Calculated properties

## Fe1 Li3 Nb1 O5 (C2/c, no. 15)
r²SCAN+U results
formation enthalpy: -2.4 eV atom⁻¹